When scandium-doped wurtzite GaN, 33.3% of cation sites, column-ordered along the c direction (fully relaxed Ga32Sc16N48 supercell, single-domain) is calculated with DFT (LDA) (remark: not checked against measurements), the elastic stiffness constant C11 is 291 GPa, the elastic stiffness constant C12 is 147 GPa, the elastic stiffness constant C13 is 128 GPa, the elastic stiffness constant C33 is 252 GPa and the elastic stiffness constant C44 is 75 GPa.
We ran DFT-PBEsol on wurtzite AlN with Gd on 33.3% of the cation sites ((0001) film at -3% biaxial strain, one quasi-random Al32Gd16N48 cell, single domain) (remark: not checked against measurements) and found that its elastic stiffness constant C11 is 235 GPa, its elastic stiffness constant C12 is 128 GPa, its elastic stiffness constant C13 is 125 GPa, its elastic stiffness constant C33 is 272 GPa and its elastic stiffness constant C44 is 41 GPa.
We ran hybrid DFT (HSE06) on wurtzite-type GaN with iron substituted on 8.33% of the cation sites (zero pressure, one Ga44Fe4N48 SQS, single-domain state) (remark: not checked against measurements) and found that its elastic stiffness constant C11 is 357 GPa, its elastic stiffness constant C12 is 135 GPa, its elastic stiffness constant C13 is 102 GPa, its elastic stiffness constant C33 is 386 GPa and its elastic stiffness constant C44 is 96 GPa.
We ran DFT (LDA) on the polar Pca2₁ phase of HfO2 with 6.25 cat.% Er and compensating vacancies on 1.56% of O sites ((111)-oriented film, ε = +2% (biaxial), one Hf30Er2O63 special quasirandom structure, monodomain, x1 along the long cell axis, x3 along P referenced to fluorite) (remark: not checked against measurements) and found that its elastic stiffness constant C11 is 348 GPa, its elastic stiffness constant C22 is 386 GPa, its elastic stiffness constant C33 is 383 GPa, its elastic stiffness constant C23 is 123 GPa, its elastic stiffness constant C13 is 105 GPa and its elastic stiffness constant C12 is 133 GPa.
We ran DFT (r2SCAN) on vacancy-compensated Al-doped Pca2₁ HfO2 (Al on 6.25% of cation sites, vacancies on 1.56% of O sites) with the dopants filling adjacent cation planes normal to b in turn (stress-free Hf30Al2O63 cell, monodomain, 1 = long axis, 3 = polarization direction with fluorite as the nonpolar reference) (remark: not checked against measurements) and found that its elastic stiffness constant C11 is 301 GPa, its elastic stiffness constant C22 is 398 GPa, its elastic stiffness constant C33 is 398 GPa, its elastic stiffness constant C23 is 128 GPa, its elastic stiffness constant C13 is 81 GPa and its elastic stiffness constant C12 is 122 GPa.
We ran DFT (r2SCAN) on polar orthorhombic (Pca21) Hf0.5Zr0.5O2 with N on 9.38% of the anion sites and compensating vacancies on 4.69% of the O sites (stress-free, one quasi-random Hf16Zr16O55N6 cell, single domain, axis 1 the long one and 3 along the polarization as counted from fluorite) (remark: not checked against measurements; a more distorted form of the stress-free polar phase is lower) and found that its elastic stiffness constant C11 is 364 GPa, its elastic stiffness constant C22 is 413 GPa, its elastic stiffness constant C33 is 395 GPa, its elastic stiffness constant C23 is 139 GPa, its elastic stiffness constant C13 is 116 GPa and its elastic stiffness constant C12 is 145 GPa.
We ran DFT (LDA) on wurtzite-type GaN with yttrium substituted on 16.7% of the cation sites ((0001) film, 0% biaxial strain, one Ga40Y8N48 SQS, single-domain) (remark: not checked against measurements) and found that its elastic stiffness constant C11 is 290 GPa, its elastic stiffness constant C12 is 137 GPa, its elastic stiffness constant C13 is 119 GPa, its elastic stiffness constant C33 is 284 GPa and its elastic stiffness constant C44 is 75 GPa.
We ran DFT-PBEsol on polar orthorhombic (Pca21) HfO2 with Sc on 6.25% of the cation sites and compensating vacancies on 1.56% of the O sites ((001) film at -3% biaxial strain, one quasi-random Hf30Sc2O63 cell, single domain, axis 1 the long one and 3 along the polarization as counted from fluorite) (remark: not checked against measurements) and found that its elastic stiffness constant C11 is 464 GPa, its elastic stiffness constant C22 is 396 GPa, its elastic stiffness constant C33 is 434 GPa, its elastic stiffness constant C23 is 163 GPa, its elastic stiffness constant C13 is 152 GPa and its elastic stiffness constant C12 is 219 GPa.